HSrZn [Cmcm, No. 63] by r²SCAN+rVV10 -> density 3.98 g/cm³, cohesive energy 2.35 eV/atom, states at Fermi level 0.323 per eV per atom